Formula, Symmetry, Case, Method, Remark, Result
SrYPt₂P₂, "P3̄m1, #164", "neutral Y vacancy (V_Y), 24-atom cell", MGGAC, -, DOS near EF (about ±0.4 eV) 0.464 states/eV per atom
monoclinic Y2O3, C2/m, "(001) surface, 22.5 Å film", DFT (PBEsol), -, ionisation energy 2.52 eV
HgZnSe2, Cm, "(010) surface, 10.3 Å film", r²SCAN+rVV10, -, ionisation energy 5.72 eV
ordered TiVGe₀.₅Si₀.₅, "P4mm, #99", "substitutional Mo on the vanadium site (Mo_V), 1 in 8", DFT (PBEsol), -, substitution energy E_sub 0.20 eV
ScNi₂Sb(110) slab, "Fm3̄m, #225", 6.5 Å film, DFT-LDA, -, γ_surf 1.44 J/m2
YbCuSb, Cmc21, "Sn substituting for Sb, 1 in 8", BEEF-vdW, doubtful: it includes the strain energy of another functional's geometry, substitution energy E_sub 0.58 eV
Ta3Sn, Pm-3n, "Lu substituting for Sn, 1 in 8", optB88-vdW, -, DOS near EF (about ±0.4 eV) 0.952 states/eV per atom
MgVN₂(112̄0) slab, "R3̄m, #166", 8.7 Å film, r2SCAN meta-GGA, -, mean NN distance 1.930 angstrom; separation of the film's two opposite outermost atomic planes 7.528 angstrom; smallest interatomic separation 1.821 angstrom